{"compound": "Sr2P2S6", "space_group": "P21/c", "method": "GIPAW in r²SCAN-L, on the structure from r²SCAN", "shift of ³¹P [ppm]": 124, "largest span of ³¹P's shielding [ppm]": 33}